MgB$_{3}$C$_{2}$N (space group No. 15) by hybrid DFT (HSE06) → calculated minimum direct energy gap 1.56 eV
Na$_{2}$TeO$_{3}$ (space group No. 14) by hybrid DFT (HSE06) → calculated minimum direct energy gap 4.60 eV, density 4.19 g/cm3, signed distance to the hull of all other phases (positive above) -61 meV/atom